clean (10-10) surface of GaN, surface Ga atom (bonded to 3 N, and to O of the adsorbate; 0.1 Å below the adsorbate-free surface's top heavy atom) beside adsorbed atomic O, adsorption density 1.01 nm⁻² by r²SCAN+rVV10 → shortest Ga-N bond distance 1.89 Å, longest Ga–N bond length 1.96 Å, gallium–oxygen bond distance to the adsorbate 1.83 Å